At the HSE06-D3(BJ)//r2SCAN+rVV10 level, the reaction GeH2(g) + H* → GeH3* (insertion in a surface bond) at a surface Si atom on H-covered Si(110) (1.25 nm² cell) (remark: not checked against measurements) shows an adsorption energy before reaction, E(adsorbed) − E(separated) of -0.96 eV and an overall reaction energy, from the separated reactants to the product of -2.24 eV.
According to HSE06-D3(BJ)//r2SCAN+rVV10, the reaction O-GaMe2* + H2O → O-GaMe(OH)* + CH4 (co-reactant's ligand exchange; following O-H* + GaMe3 → O-GaMe2* + CH4; the grafted Ga is bonded to one O and one OH of the surface) on SiO₂(101) surface (α-cristobalite) bearing 4.9 OH/nm² as single silanols (cell cross-section 1.63 nm² parallel to the surface) (remark: not checked against measurements) has an adsorption energy before reaction, E(adsorbed) − E(separated) of -0.90 eV, a reaction energy from separated reactants to separated products of -0.58 eV, an overall reaction energy at the best site found, separated reactants to separated products of -1.08 eV, a reaction energy to the adsorbed product state, referenced to the separated reactants, before desorption of -0.75 eV and an energy needed to release the adsorbed product into the gas phase of 0.17 eV.